{"formula": "Cr3GaN", "sg": "#115", "case": "(110)-oriented surface, terminated by half a plane of Cr over CrGaN", "xc": "DFT (r2SCAN)", "work function [eV]": 4.17}
{"formula": "Ru3Sn7", "sg": "#229", "case": "(110)-oriented surface, terminated by half a plane of Sn over Ru", "xc": "DFT (r2SCAN)", "work function [eV]": 4.32}